DFT (r2SCAN) run on In6Te3Se2S, sheet finished: E_mix (reference: In2TeSe and In2TeS sheets of the same type) = 2.035 meV atom⁻¹
DFT (PBEsol) run on ordered InTe0.5Se0.25S0.25, free-standing 2D crystal (remark: doubtful: the cell and its end members may not have kept one structure) finished: E_mix (reference: In2TeSe and In2TeS sheets of the same type) = -0.490 meV atom⁻¹